With r2SCAN on HSE06 geometries, we obtain for Ta on Sn's site next to Zn on Sn's site in rutile SnO2 in P42/mnm (charge 0, spin 1/2, about Cs symmetry, nucleus: Sn with 6 O at 2.03 to 2.09 Å, 4.82 Å from the atom with the most spin, mean of 2 alike) (remark: the isotropic part lacks core polarization) an isotropic ¹¹⁹Sn hyperfine coupling constant A_iso of 28.6 MHz and an axial component b of the tin-119 hyperfine tensor (A∥ = A_iso + 2b) of -0.72 MHz. Calculations on the (Lu_Hf–Sn_Hf) defect complex in monoclinic HfO2 (charge 0, spin 1/2, about C1 symmetry, nucleus: Sn with 6 O at 2.00 to 2.13 Å, part of the defect, 2.68 Å from the atom with the most spin) with HSE06 hybrid DFT (remark: the isotropic part lacks core polarization) yield an isotropic ¹¹⁹Sn hyperfine coupling constant A_iso of 110 MHz and an axial component b of the tin-119 hyperfine tensor (A∥ = A_iso + 2b) of 6.72 MHz.